{"compound": "InAlAsSb", "space_group": "P3m1", "system": "(11-20) surface, 6.5 Å film", "method": "DFT (PBEsol)", "ionization potential [eV]": 5.12}
{"compound": "(110)-oriented orthorhombic InGa₂P₃ surface", "space_group": "Cmc2₁", "system": "3.9 Å film", "method": "DFT (PBE)", "ionization potential [eV]": 5.64}